Calculated properties

Q: What does transition-state theory on rev-vdW-DF2//r2SCAN+rVV10 give for the reaction O-H* + Mo(NtBu)2(NMe2)2 → O-Mo(NtBu)(NHtBu)(NMe2)2* (Mo(NtBu)2(NMe2)2 = bis(tert-butylimido)bis(dimethylamido)molybdenum) on m-ZrO<sub>2</sub>(-111) hydroxylated with 4.5 bridging OH nm⁻² (A = 1.33 nm², P = 10 Pa) (remark: this method missed its lab check on sticking probabilities; includes a rearrangement of the surface)?
A: The log10 of the first-order rate constant for reaction of the adsorbed species, in s⁻¹, at 250 °C is 9.9.

Task: estimate the transition-state theory on HSE06-D3(BJ)//r2SCAN+rVV10 result for the reaction Ru(CO)3(tmm·H)* + H2 → Ru(CO)2(tmm·H)(H2)* + CO on O-bound Ru(CO)<sub>3</sub>(TMM·H) complex from the reaction of Ru(TMM)(CO)<sub>3</sub> (TMM = trimethylenemethane) with surface O-H on amorphous SiO<sub>2</sub> having 4.1 OH per nm² (A = 1.45 nm², P = 10 Pa) (remark: not checked against measurements; a lower path may exist; one patch of a glass that a learned potential made; the ligand could probably leave far faster unaided; the slab has a lower form; with estimated vibrations).
Answer: log10 of the first-order rate constant for reaction of the adsorbed species, in s⁻¹, at 250 °C -2.8

Q: What does transition-state theory on optB88-vdW//r2SCAN+rVV10 give for the reaction MoCl5 → MoCl4* + Cl* at a full inhibitor layer of ethanol (bound by EtOH + OH* → C2H5O* + H2O; 5.9 per nm²) on a-HfO<sub>2</sub> slab with 6.7 surface OH per nm² (A = 1.19 nm², P = 10 Pa) (remark: not checked against measurements; from a constrained structure, not a true saddle; one patch of a glass that a learned potential made; with estimated vibrations)?
A: The log10 of the first-order rate constant for reaction of the adsorbed species, in s⁻¹, at 400 °C is -0.9.

Task: estimate the transition-state theory on optB88-vdW//r2SCAN+rVV10 result for the reaction MoO2Cl2 → MoO2Cl* + Cl* at a full inhibitor layer of butylphosphonic acid (bound by BuPO3H2 → PC4H10O3* + ½ H2; 5.4 per nm²) on bare W(110) (1.48 nm² cell, gas at 10 Pa) (remark: not checked against measurements; an inhibitor lifts off the surface, over an unknown barrier; from a constrained structure, not a true saddle; includes a rearrangement of the surface; the adsorbed precursor is ionized, so this holds only at about one per cell; the inhibitors move aside, over an unknown barrier; the top may be a constrained point on the way into the layer; with estimated vibrations).
Answer: log10 of the first-order rate constant for reaction of the adsorbed species, in s⁻¹, at 400 °C 0.6

Q: What does transition-state theory on optB88-vdW//r2SCAN+rVV10 give for the reaction RuO3(OH)* + H2 → RuHO3* + H2O on Cu2O(100) with 5.6 bridging OH per nm² (a model of copper's native oxide), carrying the product of O-H* + RuO4 → O-RuO3(OH)* (1.43 nm² cell, gas at 10 Pa) (remark: not checked against measurements; a higher saddle may lie on the way; a lower path may exist; a spin crossing wasn't calculated; its electronic state is in doubt; the precursor's own reaction is doubtful; with estimated vibrations)?
A: The log10 of the first-order rate constant for reaction of the adsorbed species, in s⁻¹, at 250 °C is -1.7.

Task: estimate the transition-state theory on optB88-vdW//r2SCAN+rVV10 result for the reaction HfI4 → HfI3* + I* at a full inhibitor layer of acetylacetone (enol) (bound by Hacac → C5H7O2* + ½ H2; 2.7 per nm²) on bare Cu(111) (1.48 nm² cell, gas at 10 Pa) (remark: not checked against measurements; from a constrained structure, not a true saddle; the inhibitors move aside, over an unknown barrier; the rate leaves out the wait in a deeper state, so may be far too fast; the top may be a constrained point on the way into the layer; with estimated vibrations).
Answer: log10 of the first-order rate constant for reaction of the adsorbed species, in s⁻¹, at 250 °C 8.8

Q: What does transition-state theory on ωB97M-V//r2SCAN+rVV10 give for the reaction CF3C2H4SH → C3H4F3S* + H* (by S-H scission) on a-Al<sub>2</sub>O<sub>3</sub> slab with 7.2 surface OH per nm² (A = 1.11 nm², P = 10 Pa) (remark: r2SCAN+rVV10 missed its lab check on sticking probabilities; a lower path may exist; one patch of a glass that a learned potential made; the slab has a lower form; with estimated vibrations)?
A: The log10 of the first-order rate constant for reaction of the adsorbed species, in s⁻¹, at 250 °C is 1.6.

Task: estimate the transition-state theory on rev-vdW-DF2//r2SCAN+rVV10 result for the reaction Ru(EtCp)(NC4H4) → Ru(EtCp)* + NC4H4* (Ru(EtCp)(NC4H4) = (ethylcyclopentadienyl)(pyrrolyl)ruthenium) on clean TiSi<sub>2</sub>(001) with the C54 structure (A = 1.57 nm², P = 10 Pa) (remark: this method missed its lab check on sticking probabilities; a higher saddle may lie on the way; the adsorbed molecule has a nearly broken bond; the slab has a lower form).
Answer: log10 of the first-order rate constant for reaction of the adsorbed species, in s⁻¹, at 250 °C 8.3

Q: What does transition-state theory on rev-vdW-DF2//r2SCAN+rVV10 give for the reaction MoO2(acac)2 → C10H13MoO6* + H* (by C-H scission; MoO2(acac)2 = bis(acetylacetonato)dioxomolybdenum) at a full inhibitor layer of acetic acid (bound by AcOH → C2H3O* + O* + ½ H2; 3.9 per nm²) on pristine Mo(110) (A = 1.54 nm², P = 10 Pa) (remark: not checked against measurements; with estimated vibrations)?
A: The log10 of the first-order rate constant for reaction of the adsorbed species, in s⁻¹, at 250 °C is -17.3.

Task: estimate the transition-state theory on HSE06-D3(BJ)//r2SCAN+rVV10 result for the reaction [C2H3O2]* + Hf(NMe2)4 → NMe2* + [C2H3O2]Hf(NMe2)3 (Hf(NMe2)4 = tetrakis(dimethylamido)hafnium) at a full inhibitor layer of acetic acid (bound by AcOH + NH2* → C2H3O2* + NH3; 4.3 per nm²), less one molecule per cell, on a-Si<sub>3</sub>N<sub>4</sub> with 4.3 NH<sub>2</sub>/nm² and 4.3 NH/nm² (A = 1.16 nm², P = 10 Pa) (remark: not checked against measurements; from a constrained structure, not a true saddle; its edge-sharing tetrahedra may be unusually reactive; one patch of a glass that a learned potential made; the slab has a lower form; with estimated vibrations).
Answer: log10 of the first-order rate constant for reaction of the adsorbed species, in s⁻¹, at 250 °C -2.1

Q: What does transition-state theory on optB88-vdW//r2SCAN+rVV10 give for the reaction Ru(tmm)(CO)3 → C7H5O3Ru* + H* (by C-H scission; Ru(tmm)(CO)3 = tricarbonyl(trimethylenemethane)ruthenium) at a full inhibitor layer of acetic acid (bound by AcOH → C2H3O2* + ½ H2; 6.8 per nm²) on pristine Co(0001) (A = 1.47 nm², P = 10 Pa) (remark: not checked against measurements; an unconfirmed saddle; the inhibitors move aside, over an unknown barrier; with estimated vibrations)?
A: The log10 of the first-order rate constant for reaction of the adsorbed species, in s⁻¹, at 250 °C is -15.1.

Task: estimate the transition-state theory on rev-vdW-DF2//r2SCAN+rVV10 result for the reaction Hf(OtBu)4 → Hf(OtBu)3* + OtBu* (Hf(OtBu)4 = tetrakis(tert-butoxo)hafnium) on amorphous TiO2 with 4.1 OH per nm² (1.46 nm² cell, gas at 10 Pa) (remark: this method missed its lab check on sticking probabilities; crowded by its periodic images; one patch of a glass that a learned potential made).
Answer: log10 of the first-order rate constant for reaction of the adsorbed species, in s⁻¹, at 250 °C 10.1

Task: estimate the transition-state theory on optB88-vdW//r2SCAN+rVV10 result for the reaction hexyne → C6H10* (in which the surface's Si-Si bond parts; hexyne = 3-hexyne) on H-passivated Si(100)-2×1 with each dimer atom bonded to one H (A = 1.18 nm², P = 10 Pa) (remark: r2SCAN+rVV10 missed its lab check on sticking probabilities; with estimated vibrations).
Answer: log10 of the first-order rate constant for reaction of the adsorbed species, in s⁻¹, at 250 °C -5.7

Task: estimate the transition-state theory on optB88-vdW//r2SCAN+rVV10 result for the reaction O-[C3H9Si]* + HfCl4 → O-HfCl3* + [C3H9Si]Cl at a full inhibitor layer of (dimethylamino)trimethylsilane (bound by SiMe3(NMe2) + H* → SiC3H9* + C2H7N; 2.5 per nm²), less one molecule per cell, on amorphous Si<sub>2</sub>N<sub>2</sub>O substrate exposing 1.7 NH<sub>2</sub>, 3.4 OH and 3.4 NH sites per square nanometer (A = 1.18 nm², P = 10 Pa) (remark: not checked against measurements; its edge-sharing tetrahedra may be unusually reactive; one patch of a glass that a learned potential made; the slab has a lower form; with estimated vibrations).
Answer: log10 of the first-order rate constant for reaction of the adsorbed species, in s⁻¹, at 250 °C -3.0

Q: What does transition-state theory on optB88-vdW//r2SCAN+rVV10 give for the reaction O-[C3H9Si]* + MoO2Cl2 → O-MoOCl2(O[C3H9Si])* at a full inhibitor layer of (dimethylamino)trimethylsilane (bound by SiMe3(NMe2) + H* → SiC3H9* + C2H7N; 2.7 per nm²) on amorphous MoO<sub>3</sub> with 4.1 OH/nm² (model of the native oxide on Mo) (A = 1.46 nm², P = 10 Pa) (remark: not checked against measurements; from a constrained structure, not a true saddle; one patch of a glass that a learned potential made; with estimated vibrations)?
A: The log10 of the first-order rate constant for reaction of the adsorbed species, in s⁻¹, at 400 °C is 5.7.

Q: What does transition-state theory on rev-vdW-DF2//r2SCAN+rVV10 give for the reaction Hf(NMe2)4 → Hf(NMe2)3* + NMe2* (Hf(NMe2)4 = tetrakis(dimethylamido)hafnium) at a full inhibitor layer of diethyl sulfide (bound by Et2S → C2H5S* + C2H5*; 2.5 per nm²) on bare Ru(0001) (1.57 nm² cell, gas at 10 Pa) (remark: not checked against measurements; an unconfirmed saddle; the inhibitors move aside, over an unknown barrier; with estimated vibrations)?
A: The log10 of the first-order rate constant for reaction of the adsorbed species, in s⁻¹, at 250 °C is -5.7.

Task: estimate the transition-state theory on rev-vdW-DF2//r2SCAN+rVV10 result for the reaction [C4H12NSi]* + Ru(tmm)(CO)3 → [C4H12NSi]Ru(tmm)(CO)2* + CO (Ru(tmm)(CO)3 = tricarbonyl(trimethylenemethane)ruthenium) at a full inhibitor layer of bis(dimethylamino)dimethylsilane (bound by SiMe2(NMe2)2 + H* → SiC4H12N* + C2H7N; 1.9 per nm²), less one molecule per cell, on amorphous RuO<sub>2</sub> film on Ru(0001) bearing 3.8 OH/nm² (model of the native oxide on Ru) (A = 1.57 nm², P = 10 Pa) (remark: not checked against measurements; an unconfirmed saddle; its electronic state is in doubt; one patch of a glass that a learned potential made; with estimated vibrations).
Answer: log10 of the first-order rate constant for reaction of the adsorbed species, in s⁻¹, at 250 °C -6.5

Q: What does transition-state theory on rev-vdW-DF2//r2SCAN+rVV10 give for the reaction [C4H7O]* + Ru(dmbd)(CO)3 → [C4H7O]Ru(dmbd)(CO)2* + CO (Ru(dmbd)(CO)3 = tricarbonyl(2,3-dimethylbutadiene)ruthenium) at a full inhibitor layer of butanal (bound by butanal → C4H7O* + ½ H2; 5.6 per nm²), less one molecule per cell, on clean TiN(100) surface (A = 1.78 nm², P = 10 Pa) (remark: not checked against measurements; from a constrained structure, not a true saddle; its electronic state is in doubt; with estimated vibrations)?
A: The log10 of the first-order rate constant for reaction of the adsorbed species, in s⁻¹, at 250 °C is -26.1.

Q: What does transition-state theory on optB88-vdW//r2SCAN+rVV10 give for the reaction O-H* + Hf(NMe2)4 → O-Hf(NMe2)3* + HNMe2 (Hf(NMe2)4 = tetrakis(dimethylamido)hafnium) at a full inhibitor layer of aniline (bound by aniline + OH* → C6H6N* + H2O; 3.6 per nm²), less one molecule per cell, on wz-CoO(0001) with 5.7 bridging OH nm⁻², as a model of the native oxide on cobalt (A = 1.40 nm², P = 10 Pa) (remark: not checked against measurements; the reference layer relaxed to a lower form; this method nearly closes the oxide's gap; with estimated vibrations)?
A: The log10 of the first-order rate constant for reaction of the adsorbed species, in s⁻¹, at 250 °C is 1.4.